Simulation summary

With DFT-LDA, we obtain for TaMn in Cmmm a D(E) averaged from about 0.2 eV below to about 0.2 eV above E<sub>F</sub> of 1.122 states/eV per atom, an average v<sub>F</sub> of 3.611 10⁵ m/s, a spin polarisation in the vicinity of the Fermi level of 24.82 % and a largest atomic spin magnetic moment of 0.450 μB. With PET-MAD-S 1.6 (machine-learned potential), we obtain for Cs<sub>2</sub>SBr<sub>3</sub>I<sub>3</sub> in R3m an atomic volume of 38.7 A^3/atom. Calculations on a (110) slab of zinc blende SnC (3.6 Å slab, dangling bonds saturated with H) with r²SCAN yield an EA of 1.81 eV. Calculations on Ta<sub>3</sub>WN<sub>4</sub> in Imm2 with r²SCAN yield a lattice constant a of 2.930 Å, a lattice parameter b of 11.51 Å, a lattice parameter c of 5.058 Å, a density ρ of 15.24 g/cm^3, an average nearest-neighbor distance of 2.212 Å and a minimum atomic pair distance r<sub>min</sub> of 2.206 Å. Calculations on the (110) surface of 3C-SiC in F-43m (7.7 Å film, hydrogen-capped) with PBE+D3(BJ) (remark: doubtful: it includes the strain energy of another functional's geometry) yield an E<sub>surf</sub> with the bulk solid and H<sub>2</sub> molecules as reference states of 0.218 J/m2. Calculations on a (010) slab of Cd<sub>3</sub>HgS<sub>2</sub>Se<sub>2</sub> in Cm (10.8 Å thick film) with PBE+D3 yield an EA of 4.52 eV. Calculations on Te<sub>5</sub>Se<sub>3</sub> in Pm-3m with GGA-PBEsol yield a density ρ of 6.583 g/cm^3, an average nearest-neighbor distance of 3.022 Å, a lattice constant a of 6.043 Å, an average distance between Te and its 6 nearest neighbours of 3.022 Å and an average distance between Se and its 6 nearest neighbours of 3.022 Å. Measurements on Mg2Si (Fm-3m) find a bulk modulus of 55 GPa (Voigt average from measured stiffnesses). With GGA-PBE, we obtain for Mg<sub>2</sub>Si in Fm-3m an incompressibility of 55 GPa. With r²SCAN, we obtain for Fe<sub>3</sub>Ni<sub>5</sub>B<sub>4</sub> in Pm (remark: doubtful: it includes the strain energy of another functional's geometry) an enthalpy of formation of -0.22 eV per atom. With r²SCAN, we obtain for a neutral vacant Si site (site 1 of 2) in GeSi<sub>5</sub>N<sub>8</sub> in I-4 (vs. pure elements, 28 atoms/cell) (remark: doubtful: it includes the strain energy of another functional's geometry) an E<sub>form</sub> of 10.45 eV. Calculations on a (100) slab of FeB-type TiSi (9.7 Å thick film) with PW91 yield a vacuum work function of 2.69 eV. Calculations on a neutral P-on-Sb antisite in In<sub>4</sub>PAs<sub>2</sub>Sb in R3m (32-atom simulation cell) with rSCAN yield a calculated HOMO-LUMO energy gap ΔE<sub>HL</sub> of 0.000 eV. With PET-OMAD-S (machine-learned potential), we obtain for a (010) slab of h-TiAl<sub>2</sub> (6.1 Å thick film) a surface energy σ of 1.71 J/m2. Calculations on a (001) slab of trirutile MgTa<sub>2</sub>O<sub>6</sub> (18.4 Å thick film) with GGA-PBEsol yield a valence band maximum below the vacuum level of 7.45 eV. Calculations on a neutral P-on-Al antisite (next to 4 As) in Al<sub>3</sub>PAs<sub>2</sub> in I-4m2 (vs. pure elements, 30 atoms/cell) with GGA-PBE (remark: doubtful: it includes the strain energy of another functional's geometry) yield an E<sub>form</sub> of 2.80 eV. Calculations on a neutral vacant Mo site in a sheet of MoTe<sub>4</sub>Br (36-atom simulation cell) with GGA-PBEsol yield a valence band maximum below the vacuum level of 5.02 eV. Experiment gives Fe0.6Ni0.4 (alloy, Fm-3m) an ordered moment of 2.44 μB (polycrystal, for Fe, 298 K, disordered, neutron scattering). Calculations on Fe3Ni2 in C2/m with GGA-PBE yield a D(E) averaged from about 0.2 eV below to about 0.2 eV above E<sub>F</sub> of 0.835 states/eV per atom, a spin polarisation in the vicinity of the Fermi level of -50.14 % and a largest atomic spin magnetic moment of 2.621 μB. Calculations on Sb substituting for As in AlAsS2Se2 in P-4 (1 in 4) with HSE06@PBE yield a calculated largest E<sub>g</sub> near the Fermi energy of 2.000 eV and a calculated HOMO-LUMO energy gap ΔE<sub>HL</sub> of 2.000 eV. Calculations on a (101) slab of FeMn in P4/mmm (11.9 Å thick film) with DFT-LDA (remark: doubtful: it includes the strain energy of another functional's geometry) yield a surface energy σ of 3.38 J/m2. With HSE06@PBE, we obtain for a sheet of 3R-MoS2 in R3m (1 layer) a calculated band gap of 2.20 eV. Calculations on Sb substituting for Te (site 1 of 4) in SnGe<sub>4</sub>SeTe<sub>4</sub> in Cm (substitution level 1/12) with DFT-LDA yield a calculated largest E<sub>g</sub> near the Fermi energy of 0.251 eV and a calculated HOMO-LUMO energy gap ΔE<sub>HL</sub> of 0.000 eV. With WC, we obtain for a (001) slab of face-centered cubic Zr (4.5 Å thick film) a D(E) averaged from about 0.2 eV below to about 0.2 eV above E<sub>F</sub> of 1.399 states/eV per atom. With rev-vdW-DF2, we obtain for a two-dimensional crystal of 2H-MoTe<sub>2</sub> (3 layers thick) a directional harmonic mean hole mass ⟨1/m<sub>h</sub>*⟩⁻¹ of 1.983 m_0. Calculations on TaNbTe<sub>8</sub> in P422 with PET-OMat-S (machine-learned potential) (remark: doubtful: the cell and its end members may not have kept one structure) yield a formation energy referenced to the P4/mcc phases of NbTe<sub>4</sub> and TaTe<sub>4</sub> of 2.624 meV atom⁻¹. With GGA-PBE, we obtain for HfNbAlC in P-3m1 a D(E) averaged from about 0.4 eV below to about 0.4 eV above E<sub>F</sub> of 0.348 states/eV per atom. Calculations on a (10-10) slab of PdNi in R-3m (3.8 Å thick film) with GGA-PBEsol yield a vacuum work function of 4.99 eV. Experiment gives AgInSe2 (I-42d) a formation enthalpy of -241.8 kJ/mol, or -0.6265 eV/atom. With PBE+D3(BJ), we obtain for AgInSe2 in P4/nmm (remark: doubtful: it includes the strain energy of another functional's geometry) an enthalpy of formation of -0.29 eV per atom. Calculations on Hg3Sb2S2Cl8 in C2/m with r2SCAN+D3(BJ) yield an enthalpy of formation of -0.85 eV per atom. With GGA-PBE, we obtain for Sn substituting for In in InAlAsSb in R3m (1 in 7) a lattice constant a of 4.404 Å, an average bond length at the dopant site (4 nearest neighbors) of 2.774 Å and an atomic volume change ΔΩ/Ω<sub>0</sub> of 0.806 %. Calculations on CdTeMoO<sub>6</sub> in P-42<sub>1</sub>m with rev-vdW-DF2 yield a directional harmonic mean hole mass ⟨1/m<sub>h</sub>*⟩⁻¹ of 1.817 m_0. Calculations on a (110) slab of rock salt SrO in Fm-3m (9.1 Å thick film) with GGA-PBEsol yield an average nearest-neighbor distance of 2.450 Å, a vertical distance between the film's topmost and bottommost nuclei of 7.069 Å and a minimum atomic pair distance r<sub>min</sub> of 2.406 Å. Calculations on the (100) surface of RbCuTe in P4/nmm (4.7 Å film) with GGA-PBEsol yield a valence band maximum below the vacuum level of 2.42 eV.